DFT results

With r2SCAN on HSE06 geometries, we obtain for C on O's site next to a vacancy of O in HfO2 in Pca21 (charge -1, spin 1/2, on the O site with 3 Hf at a mean 2.10 Å and the O site with 4 Hf at a mean 2.18 Å, about C1 symmetry, nucleus: O with 3 Hf at 2.03 to 2.15 Å, 3.24 Å from the atom with the most spin) (remark: this charge is never the stable one; the electron may be partly the host's own; in a test radical the isotropic part was over 25% off the all-electron value) an isotropic hyperfine interaction with the oxygen-17 nucleus of -17.4 MHz and an anisotropic part b of the ¹⁷O hyperfine interaction (A∥ = a_iso + 2b) of -3.85 MHz.